r2SCAN gives Ga on Zr's site in monoclinic ZrO2 in P21/c (charge -1) an avg. Bader charge (2 Zr sites, 3.4 Å from defect center) of 2.66 e, an avg. Bader charge (3 Zr sites, 3.5 Å from defect center) of 2.67 e, a Bader charge of one O atom 3.6 Å from the defect center of -1.30 e, a Bader charge of one O atom 3.7 Å from the defect center of -1.30 e and a Bader charge of one Zr atom 3.7 Å from the defect center of 2.66 e.